Calculated properties

LAK on r²SCAN geometries run on amorphous InGaZnO4 quenched at 3 K/ps, In atom (bonded to 5 O at 1.98 to 2.32 Å), quenched structure 3, no defects (remark: such values missed their lab check, which had only other elements; a learned potential made the glass) finished: C_Q(¹¹⁵In) = -269 MHz